formula & space group & system & method & result \\
\hline
PdNb2S4Se2 & C2/m & +1% uniaxial strain along [010] & LDA & density of states within about 0.2 eV of the Fermi level 0.176 states/eV per atom \\
Ag2CuZn intermetallic & P4mm, no. 99 & - & OFR2 & density of states within about 0.2 eV of the Fermi level 0.274 states/eV per atom; mean Fermi velocity 11.17 10⁵ m/s \\
Y3PdCu2 & P4/mmm & - & optB88-vdW & density of states within about 0.2 eV of the Fermi level 0.763 states/eV per atom \\
La4SnGe3 & Cm & -3% biaxial strain in the (010) plane & HSE12s & density of states within about 0.2 eV of the Fermi level 0.758 states/eV per atom; energy relative to the unstrained cell 24.96 meV/atom; mean in-plane stress, positive in tension -4.764 GPa \\